Task: estimate the HSE result for CaZn2O3 in Cmc21.
Answer: calculated least direct gap 3.47 eV

Q: What does r²SCAN give for Hf3SnO8 in P2?
A: The lattice thermal conductivity along a at 300 K by the Boltzmann equation in r2SCAN is 13.00 W/(m K), the lattice thermal conductivity along b at 300 K by the Boltzmann equation in r2SCAN is 8.49 W/(m K), the lattice thermal conductivity along c at 300 K by the Boltzmann equation in r2SCAN is 12.73 W/(m K), the free path beyond which half of the heat is carried at 300 K by the Boltzmann equation in r2SCAN is 58.7 nm, the mean lattice thermal conductivity with one isotope of each element at 300 K by the Boltzmann equation in r2SCAN is 11.48 W/(m K) and the share of the heat-carrying phonons' scattering that is by four-phonon collisions at 300 K by the Boltzmann equation in r2SCAN is 2.8 %.

Task: estimate the r²SCAN result for SrAg2GeS4 in I222.
Answer: formation energy -0.89 eV/atom

Q: What does HSE give for orthorhombic perovskite lanthanum scandium oxide?
A: The lattice thermal conductivity along a at 300 K by the Boltzmann equation in HSE06 is 4.57 W/(m K), the lattice thermal conductivity along b at 300 K by the Boltzmann equation in HSE06 is 5.08 W/(m K), the lattice thermal conductivity along c at 300 K by the Boltzmann equation in HSE06 is 5.40 W/(m K), the free path beyond which half of the heat is carried at 300 K by the Boltzmann equation in HSE06 is 68.6 nm, the mean lattice thermal conductivity with one isotope of each element at 300 K by the Boltzmann equation in HSE06 is 5.03 W/(m K) and the share of the heat-carrying phonons' scattering that is by four-phonon collisions at 300 K by the Boltzmann equation in HSE06 is 9.0 %.

Task: estimate the the Bethe-Salpeter equation for an X-ray absorption spectrum (on r2SCAN's bands) result for holmium(III) phosphate in I41/amd.
Answer: cross-section at the first peak of the P K edge by the Bethe-Salpeter equation 0.76 Mb

Task: estimate the r²SCAN result for Rb2SnO2 in P212121.
Answer: magnetic moment 0.00 μB/atom

Task: estimate the r²SCAN result for the (301) Sc4Ni4Ge7 surface in I4/mmm (treated as non-magnetic).
Answer: work function 4.39 eV

Q: What does r2SCAN+rVV10 give for the (10-17) sodium yttrium sulfide surface in R-3m?
A: The surface energy is 0.68 J/m2.

Task: estimate the Boltzmann equation in r2SCAN result for Mg3Ti2O7 in Cmc21.
Answer: share of the lattice thermal conductivity that is tunnelling between modes at 300 K by the Boltzmann equation in r2SCAN 27.84 %, ratio of the best direction's lattice thermal conductivity to the worst's at 300 K by the Boltzmann equation in r2SCAN 1.12, lattice thermal conductivity in its worst direction at 300 K by the Boltzmann equation in r2SCAN 3.60 W/(m K), mean width of the phonons, as a share of their frequency, at 300 K by the Boltzmann equation in r2SCAN 3.19 % and mean lattice thermal conductivity in r2SCAN at 300 K 3.79 W/(m K)

Q: What does Boltzmann equation in the hybrid HSE06 give for rhombohedral perovskite BiAlO3?
A: The share of the lattice thermal conductivity that is tunnelling between modes at 300 K by the Boltzmann equation in HSE06 is 13.00 %, the ratio of the best direction's lattice thermal conductivity to the worst's at 300 K by the Boltzmann equation in HSE06 is 1.03, the lattice thermal conductivity in its worst direction at 300 K by the Boltzmann equation in HSE06 is 4.31 W/(m K), the mean width of the phonons, as a share of their frequency, at 300 K by the Boltzmann equation in HSE06 is 4.00 % and the mean lattice thermal conductivity in HSE06 at 300 K is 4.36 W/(m K).

Task: estimate the r2SCAN+rVV10 result for Ag2ZnSnTe3Se in Cm.
Answer: free path beyond which half of the heat is carried at 300 K by the Boltzmann equation in r2SCAN 16.9 nm and share of the heat-carrying phonons' scattering that is by four-phonon collisions in r2SCAN with dispersion forces at 300 K 28.5 %

Q: What does r2SCAN+rVV10 give for RbCeCuSe3 in Cmcm?
A: The bulk modulus is 32 GPa.

Q: What does r²SCAN give for KPd3Tl2 in P6/mmm?
A: The formation energy is -0.24 eV/atom.

Task: estimate the r2SCAN+rVV10 result for zirconium(IV) oxide in P42/nmc.
Answer: density 6.09 g/cm³, energy above competing phases 20 meV/atom and cohesive energy 7.67 eV/atom
Measurements on it find a density of 6.078 g/cm³ (tetragonal, powder, X-ray density, XRD). Measurements on ZrO2 (phase not stated) find a cohesive energy of 7.573 eV per atom (heats of formation).

Task: estimate the r²SCAN result for cubic BAs in F-43m.
Answer: lattice thermal conductivity in its best direction at 300 K by the Boltzmann equation in r2SCAN 1412.33 W/(m K)

Q: What does r²SCAN give for the (102) ScTcSn4 surface in I4/mcm?
A: The surface energy is 0.99 J/m2.